First-principles data

compound	space group	theory	result	observed
Ba3PtZrS6	C2/c	DFT-r2SCAN	ρ 5.10 g cm⁻³; energy relative to the most stable decomposition products 43 meV atom⁻¹; cohesive energy 5.12 eV atom⁻¹	-
barium tin oxide (Ba$_2$SnO$_3$)	P2$_1$/c	DFT-r2SCAN	ρ 5.79 g cm⁻³; energy relative to the most stable decomposition products 38 meV atom⁻¹; cohesive energy 5.03 eV atom⁻¹	-
Sn$_{17}$Ti$_5$Sb$_2$O$_{48}$	C2	r2SCANh	ρ 6.48 g cm⁻³; energy relative to the most stable decomposition products 39 meV atom⁻¹	-
CsSmS2	P63/mmc	DFT-r2SCAN	ρ 4.73 g cm⁻³; energy relative to the most stable decomposition products -158 meV atom⁻¹	-
tantalum niobium oxide (TaNb$_2$O$_6$)	P4$_2$/mnm	DFT-r2SCAN	ρ 7.19 g cm⁻³; cohesive energy 7.02 eV atom⁻¹; total density of states (TDOS) at E$_F$ 0.239 per eV per atom	-
barium actinium copper nitride (BaAc$_3$Cu$_2$N$_4$)	Amm2	DFT-r2SCAN	ρ 8.45 g cm⁻³; energy relative to the most stable decomposition products 25 meV atom⁻¹; cohesive energy 4.85 eV atom⁻¹; total density of states (TDOS) at E$_F$ 0.19 per eV per atom	-
KCuTe	P63/mmc	r2SCAN+rVV10	ρ 4.56 g cm⁻³; energy relative to the most stable decomposition products 2 meV atom⁻¹; cohesive energy 3.21 eV atom⁻¹	-
magnesium iron oxide (MgFe$_5$O$_9$)	P2$_1$/c	r2SCAN+U	ρ 4.91 g cm⁻³; energy relative to the most stable decomposition products 47 meV atom⁻¹	-
W$_9$Si$_{18}$N$_{36}$F	P3m1	DFT-r2SCAN	ρ 5.82 g cm⁻³; cohesive energy 6.27 eV atom⁻¹; total density of states (TDOS) at E$_F$ 0.055 per eV per atom	-
GeS$_2$	I$\bar{4}$	r2SCAN+rVV10	ρ 2.29 g cm⁻³; energy relative to the most stable decomposition products 47 meV atom⁻¹; cohesive energy 3.76 eV atom⁻¹	GeS2 (phase not stated): density = 2.94 g/cm³ (287 K), cohesive energy = 3.63 eV per atom (heats of formation)
thallium copper protactinium fluoride (Tl$_{11}$CuPa$_4$F$_{32}$)	Pm	PBE0	ρ 6.65 g cm⁻³; energy relative to the most stable decomposition products 16 meV atom⁻¹	-
scandium vanadium manganese nitride (Sc$_3$V$_2$Mn$_4$N$_3$)	I4/mmm	DFT-r2SCAN	ρ 5.32 g cm⁻³; energy relative to the most stable decomposition products 89 meV atom⁻¹; cohesive energy 5.13 eV atom⁻¹; total density of states (TDOS) at E$_F$ 0.28 per eV per atom	-
lutetium rhodium oxide (LuRhO$_3$)	R$\bar{3}$	DFT-r2SCAN	ρ 8.98 g cm⁻³; energy relative to the most stable decomposition products 131 meV atom⁻¹; cohesive energy 5.94 eV atom⁻¹	-
Li2AuSc2O4Cl	R-3m	DFT-r2SCAN	ρ 5.30 g cm⁻³; energy relative to the most stable decomposition products 80 meV atom⁻¹; cohesive energy 5.35 eV atom⁻¹	-
TiV$_4$WAg$_2$ intermetallic	P4/nmm	DFT-r2SCAN	ρ 8.95 g cm⁻³; energy relative to the most stable decomposition products 21 meV atom⁻¹; cohesive energy 4.65 eV atom⁻¹; total density of states (TDOS) at E$_F$ 0.94 per eV per atom	-
lithium nickel gallium oxide (LiNi$_8$Ga$_3$O$_{16}$)	C2	DFT-r2SCAN	ρ 5.75 g cm⁻³; cohesive energy 4.75 eV atom⁻¹; total density of states (TDOS) at E$_F$ 0.13 per eV per atom	-
NaSc3In2Se6	Cmcm, no. 63	DFT-r2SCAN	ρ 4.79 g cm⁻³; energy relative to the most stable decomposition products 47 meV atom⁻¹; cohesive energy 4.26 eV atom⁻¹	-
Cu2GeI4	P-3m1	DFT-r2SCAN	ρ 5.27 g cm⁻³; energy relative to the most stable decomposition products 10 meV atom⁻¹; cohesive energy 2.63 eV atom⁻¹	-
aluminum fluoride (AlF$_3$)	Pm$\bar{3}$m	DFT-r2SCAN	ρ 3.00 g cm⁻³; cohesive energy 5.42 eV atom⁻¹	AlF3 (R-3c): cohesive energy = 2067.5 kJ/mol (298 K, enthalpy of atomisation at 298.15 K); AlF3 (trigonal, R-3c): density = 3.1 g/cm³
Al$_3$Pt$_6$Ge$_2$Si	P2$_1$	DFT-PBEsol	ρ 12.63 g cm⁻³; energy relative to the most stable decomposition products 35 meV atom⁻¹; total density of states (TDOS) at E$_F$ 0.25 per eV per atom	-
Mg12BeS13	R3	r2SCANh	ρ 2.10 g cm⁻³; energy relative to the most stable decomposition products 46 meV atom⁻¹	-
Sc$_{21}$KB$_{24}$Sb$_6$O$_2$N$_4$	P$\bar{6}$2m	DFT-PBEsol	ρ 4.44 g cm⁻³; energy relative to the most stable decomposition products 44 meV atom⁻¹; total density of states (TDOS) at E$_F$ 0.34 per eV per atom	-
BaMg$_2$Bi$_2$ intermetallic	P3m1	r2SCAN+rVV10	ρ 5.49 g cm⁻³; cohesive energy 2.69 eV atom⁻¹	BaMg2Bi2 (Al2CaSi2 type, P-3m1): density = 5.95 g/cm³ (X-ray density)
RuAl$_6$ intermetallic	Cmcm	DFT-r2SCAN	ρ 4.02 g cm⁻³; energy relative to the most stable decomposition products 0 meV atom⁻¹; cohesive energy 4.32 eV atom⁻¹; total density of states (TDOS) at E$_F$ 0.26 per eV per atom	-
ordered Ta$_{1.25}$Nb$_{0.75}$C	P3m1	DFT-r2SCAN	ρ 12.24 g cm⁻³; energy relative to the most stable decomposition products 2 meV atom⁻¹; cohesive energy 8.12 eV atom⁻¹; total density of states (TDOS) at E$_F$ 0.22 per eV per atom	-
Sn$_7$Ti$_3$ScSbO$_{16}$	P2/m	DFT-r2SCAN	ρ 5.29 g cm⁻³; cohesive energy 5.39 eV atom⁻¹	-
In$_2$BeSiO$_6$	C2	DFT-r2SCAN	ρ 5.55 g cm⁻³; energy relative to the most stable decomposition products 71 meV atom⁻¹; cohesive energy 5.40 eV atom⁻¹	-
cesium cadmium oxide (Cs$_2$Cd$_2$O$_3$)	C2/m	DFT-r2SCAN	ρ 5.94 g cm⁻³; cohesive energy 2.96 eV atom⁻¹	-
titanium molybdenum nitride (Ti$_6$Mo$_2$N$_7$)	P4/mmm	DFT-r2SCAN	ρ 6.37 g cm⁻³; energy relative to the most stable decomposition products 34 meV atom⁻¹; cohesive energy 6.45 eV atom⁻¹; total density of states (TDOS) at E$_F$ 0.38 per eV per atom	-
W$_3$Ni$_2$CaBa$_6$O$_{18}$	P$\bar{3}$m1	DFT-r2SCAN	ρ 7.36 g cm⁻³; energy relative to the most stable decomposition products 6 meV atom⁻¹; cohesive energy 6.06 eV atom⁻¹	-
H-LaBO$_3$	P2$_1$/m	DFT-r2SCAN	ρ 5.11 g cm⁻³; energy relative to the most stable decomposition products 16 meV atom⁻¹; cohesive energy 7.06 eV atom⁻¹	density = 5.06 g/cm³ (high-temperature monoclinic, directly measured density)
TcAg$_{12}$As$_3$Se$_{16}$	Cm	r2SCAN+rVV10	ρ 6.07 g cm⁻³; energy relative to the most stable decomposition products 81 meV atom⁻¹; cohesive energy 3.11 eV atom⁻¹	-